First-principles data

crystal	space group	case	method	remark	result
tetragonal CdMoTeO6	P-421m	n-type carriers	r²SCAN+SOC	-	thermopower at 600 K for a doping level of 1e+18 cm⁻³ -769 uV/K; thermopower at 600 K for a doping level of 1e+19 cm⁻³ -570 uV/K; thermopower at 600 K for a doping level of 1e+20 cm⁻³ -372 uV/K; thermopower at 600 K for a doping level of 1e+21 cm⁻³ -176 uV/K
GeF2	P212121	holes	HSE06+SOC	-	thermopower at 600 K for a doping level of 1e+18 cm⁻³ 679 uV/K; thermopower at 600 K for a doping level of 1e+19 cm⁻³ 481 uV/K; thermopower at 600 K for a doping level of 1e+20 cm⁻³ 286 uV/K; thermopower at 600 K for a doping level of 1e+21 cm⁻³ 117 uV/K
defect chalcopyrite CdGa2Te4	-	hole carriers	HSE06+SOC	-	thermopower at 600 K for a doping level of 1e+18 cm⁻³ 551 uV/K; thermopower at 600 K for a doping level of 1e+19 cm⁻³ 359 uV/K; thermopower at 600 K for a doping level of 1e+20 cm⁻³ 193 uV/K; thermopower at 600 K for a doping level of 1e+21 cm⁻³ 71 uV/K
tetragonal ordered Mg0.5Hg0.5Te	P-4m2	n-type carriers	HSE06+SOC	-	thermopower at 600 K for a doping level of 1e+18 cm⁻³ -306 uV/K; thermopower at 600 K for a doping level of 1e+19 cm⁻³ -135 uV/K; thermopower at 600 K for a doping level of 1e+20 cm⁻³ -73 uV/K
hexagonal CaAgAs	P-62m	n-type carriers	r²SCAN+SOC	The undoped crystal's own electrons and holes change the coefficient by 10 μV/K or more up to 10¹⁸ per cm³ at 300 K, up to 10¹⁹ at 600 K and up to 10¹⁹ at 900 K, and the second set's often at heavier doping and lower temperature too. Those values, of which some even have their sign reversed, hang on the gap, and on giving electrons and holes the same relaxation time. r2SCAN usually makes a gap too narrow. HSE06 gives these bands a gap of 0.07 eV	thermopower at 600 K for a doping level of 1e+18 cm⁻³ 21 uV/K; thermopower at 600 K for a doping level of 1e+19 cm⁻³ -64 uV/K; thermopower at 600 K for a doping level of 1e+20 cm⁻³ -56 uV/K
tetragonal Zr2Pd2AlBi	I-42d	hole carriers	r²SCAN+SOC	The undoped crystal's own electrons and holes change the coefficient by 10 μV/K or more up to 10¹⁹ per cm³ at 600 K and up to 10²⁰ at 900 K, and the second set's often at heavier doping and lower temperature too. Those values, of which some even have their sign reversed, hang on the gap, and on giving electrons and holes the same relaxation time. HSE06 gives these bands a gap of 0.68 eV	thermopower at 600 K for a doping level of 1e+18 cm⁻³ 106 uV/K; thermopower at 600 K for a doping level of 1e+19 cm⁻³ 527 uV/K; thermopower at 600 K for a doping level of 1e+20 cm⁻³ 351 uV/K; thermopower at 600 K for a doping level of 1e+21 cm⁻³ 165 uV/K
tetragonal Ag2GeP2	I-42d	n-type carriers	r²SCAN+SOC	The undoped crystal's own electrons and holes change the coefficient by 10 μV/K or more up to 10¹⁹ per cm³ at 300 K, up to 10¹⁹ at 600 K and up to 10²⁰ at 900 K, and the second set's often at heavier doping and lower temperature too. Those values hang on the overlap, and on giving electrons and holes the same relaxation time. r2SCAN can close a real gap. HSE06 gives these bands a gap of 0.19 eV	thermopower at 600 K for a doping level of 1e+18 cm⁻³ -13 uV/K; thermopower at 600 K for a doping level of 1e+19 cm⁻³ -53 uV/K; thermopower at 600 K for a doping level of 1e+20 cm⁻³ -72 uV/K
beta-SrAl2O4	P63	hole carriers	r²SCAN+SOC	-	thermopower at 600 K for a doping level of 1e+18 cm⁻³ 745 uV/K; thermopower at 600 K for a doping level of 1e+19 cm⁻³ 547 uV/K; thermopower at 600 K for a doping level of 1e+20 cm⁻³ 349 uV/K; thermopower at 600 K for a doping level of 1e+21 cm⁻³ 157 uV/K
anticotunnite Li2O	-	hole carriers	r²SCAN+SOC	-	thermopower at 600 K for a doping level of 1e+18 cm⁻³ 792 uV/K; thermopower at 600 K for a doping level of 1e+19 cm⁻³ 594 uV/K; thermopower at 600 K for a doping level of 1e+20 cm⁻³ 397 uV/K; thermopower at 600 K for a doping level of 1e+21 cm⁻³ 211 uV/K
orthorhombic ZrS3	Cmcm	hole carriers	HSE06+SOC	-	thermopower at 600 K for a doping level of 1e+18 cm⁻³ 700 uV/K; thermopower at 600 K for a doping level of 1e+19 cm⁻³ 502 uV/K; thermopower at 600 K for a doping level of 1e+20 cm⁻³ 312 uV/K; thermopower at 600 K for a doping level of 1e+21 cm⁻³ 152 uV/K
cubic Cs3(NH3)4F3	I-43d	n-type carriers	r²SCAN+SOC	-	thermopower at 600 K for a doping level of 1e+18 cm⁻³ -478 uV/K; thermopower at 600 K for a doping level of 1e+19 cm⁻³ -283 uV/K; thermopower at 600 K for a doping level of 1e+20 cm⁻³ -112 uV/K
3R-WSe2	-	n-type carriers	r²SCAN+SOC	The undoped crystal's own electrons and holes change the coefficient by 10 μV/K or more up to 10¹⁸ per cm³ at 900 K, and the second set's often at heavier doping and lower temperature too. Those values hang on the gap, and on giving electrons and holes the same relaxation time. r2SCAN usually makes a gap too narrow. HSE06 gives these bands a gap of 1.36 eV	thermopower at 600 K for a doping level of 1e+18 cm⁻³ -616 uV/K; thermopower at 600 K for a doping level of 1e+19 cm⁻³ -420 uV/K; thermopower at 600 K for a doping level of 1e+20 cm⁻³ -236 uV/K; thermopower at 600 K for a doping level of 1e+21 cm⁻³ -120 uV/K
Li2Si	R-3m	electrons	r²SCAN+SOC	The undoped crystal's own electrons and holes change the coefficient by 10 μV/K or more up to 10²¹ per cm³ at 300 K, up to 10²¹ at 600 K and up to 10²¹ at 900 K, and the second set's often at heavier doping and lower temperature too. Those values hang on the overlap, and on giving electrons and holes the same relaxation time. r2SCAN can close a real gap. HSE06 gives these bands no gap	thermopower at 600 K for a doping level of 1e+18 cm⁻³ -5 uV/K; thermopower at 600 K for a doping level of 1e+19 cm⁻³ -5 uV/K; thermopower at 600 K for a doping level of 1e+20 cm⁻³ -5 uV/K; thermopower at 600 K for a doping level of 1e+21 cm⁻³ -4 uV/K
orthorhombic ZnGaAlO4	Imma	hole carriers	HSE06+SOC	-	thermopower at 600 K for a doping level of 1e+18 cm⁻³ 854 uV/K; thermopower at 600 K for a doping level of 1e+19 cm⁻³ 655 uV/K; thermopower at 600 K for a doping level of 1e+20 cm⁻³ 457 uV/K; thermopower at 600 K for a doping level of 1e+21 cm⁻³ 263 uV/K
black As	-	n-type carriers	HSE06+SOC	-	thermopower at 600 K for a doping level of 1e+18 cm⁻³ -232 uV/K; thermopower at 600 K for a doping level of 1e+19 cm⁻³ -252 uV/K; thermopower at 600 K for a doping level of 1e+20 cm⁻³ -128 uV/K; thermopower at 600 K for a doping level of 1e+21 cm⁻³ -68 uV/K
monoclinic ZrTe3	P21/m	n-type carriers	HSE06+SOC	-	thermopower at 600 K for a doping level of 1e+18 cm⁻³ -40 uV/K; thermopower at 600 K for a doping level of 1e+19 cm⁻³ -40 uV/K; thermopower at 600 K for a doping level of 1e+20 cm⁻³ -38 uV/K; thermopower at 600 K for a doping level of 1e+21 cm⁻³ -21 uV/K
tetragonal ZnBeTe2	P-4m2	n-type carriers	HSE06+SOC	-	thermopower at 600 K for a doping level of 1e+18 cm⁻³ -478 uV/K; thermopower at 600 K for a doping level of 1e+19 cm⁻³ -290 uV/K; thermopower at 600 K for a doping level of 1e+20 cm⁻³ -166 uV/K; thermopower at 600 K for a doping level of 1e+21 cm⁻³ -91 uV/K
layered perovskite RbLaNb2O7	Imma	n-type carriers	r²SCAN+SOC	-	thermopower at 600 K for a doping level of 1e+18 cm⁻³ -609 uV/K; thermopower at 600 K for a doping level of 1e+19 cm⁻³ -411 uV/K; thermopower at 600 K for a doping level of 1e+20 cm⁻³ -213 uV/K; thermopower at 600 K for a doping level of 1e+21 cm⁻³ -45 uV/K
orthorhombic AsPO4	Pnma	hole carriers	r²SCAN+SOC	-	thermopower at 600 K for a doping level of 1e+18 cm⁻³ 828 uV/K; thermopower at 600 K for a doping level of 1e+19 cm⁻³ 630 uV/K; thermopower at 600 K for a doping level of 1e+20 cm⁻³ 432 uV/K; thermopower at 600 K for a doping level of 1e+21 cm⁻³ 237 uV/K
monoclinic BeP2	C2/c	n-type carriers	HSE06+SOC	-	thermopower at 600 K for a doping level of 1e+18 cm⁻³ -625 uV/K; thermopower at 600 K for a doping level of 1e+19 cm⁻³ -428 uV/K; thermopower at 600 K for a doping level of 1e+20 cm⁻³ -237 uV/K; thermopower at 600 K for a doping level of 1e+21 cm⁻³ -92 uV/K
trigonal Ba3Mg2Cu2P4	P-3m1	n-type carriers	r²SCAN+SOC	The undoped crystal's own electrons and holes change the coefficient by 10 μV/K or more up to 10¹⁸ per cm³ at 300 K, up to 10¹⁹ at 600 K and up to 10²⁰ at 900 K, and the second set's often at heavier doping and lower temperature too. Those values, of which some even have their sign reversed, hang on the gap, and on giving electrons and holes the same relaxation time. r2SCAN usually makes a gap too narrow. HSE06 gives these bands a gap of 0.72 eV	thermopower at 600 K for a doping level of 1e+18 cm⁻³ 53 uV/K; thermopower at 600 K for a doping level of 1e+19 cm⁻³ -127 uV/K; thermopower at 600 K for a doping level of 1e+20 cm⁻³ -231 uV/K; thermopower at 600 K for a doping level of 1e+21 cm⁻³ -90 uV/K
RbK2PdF5	P4/mbm	holes	HSE06+SOC	The holes are so heavy that they may hop rather than move in bands, which the calculation assumes	thermopower at 600 K for a doping level of 1e+18 cm⁻³ 847 uV/K; thermopower at 600 K for a doping level of 1e+19 cm⁻³ 648 uV/K; thermopower at 600 K for a doping level of 1e+20 cm⁻³ 450 uV/K; thermopower at 600 K for a doping level of 1e+21 cm⁻³ 249 uV/K
half-Heusler ErAuSn	-	hole carriers	r²SCAN+SOC	The undoped crystal's own electrons and holes change the coefficient by 10 μV/K or more up to 10²⁰ per cm³ at 300 K, up to 10²⁰ at 600 K and up to 10²⁰ at 900 K, and the second set's often at heavier doping and lower temperature too. Those values, of which some even have their sign reversed, hang on the overlap, and on giving electrons and holes the same relaxation time. r2SCAN can close a real gap. In the DFT code and without spin-orbit coupling, HSE06 gives these bands a gap of 0.20 eV	thermopower at 600 K for a doping level of 1e+18 cm⁻³ -39 uV/K; thermopower at 600 K for a doping level of 1e+19 cm⁻³ -31 uV/K; thermopower at 600 K for a doping level of 1e+20 cm⁻³ 40 uV/K; thermopower at 600 K for a doping level of 1e+21 cm⁻³ 47 uV/K
tetragonal AgCuHgSiSe4	I-4	n-type carriers	HSE06+SOC	-	thermopower at 600 K for a doping level of 1e+18 cm⁻³ -310 uV/K; thermopower at 600 K for a doping level of 1e+19 cm⁻³ -138 uV/K; thermopower at 600 K for a doping level of 1e+20 cm⁻³ -69 uV/K